Computed values

Formula & Case & Method & Remark & EA (bulk band edge, higher-vacuum-level surface) [eV] & Electron affinity from the bulk CBM at the surface with the lower vacuum level [eV] \\
\hline
a free-standing (100) film of 5 cation layers cut from antipolar orthorhombic (Pbca) HfO2 & indexed on a 10.0 × 5.2 × 5.0 Å cell, bare & HSE06 on r2SCAN+rVV10 geometries & not checked against measurements; the k-mesh can miss a band edge & 2.64 & 2.38 \\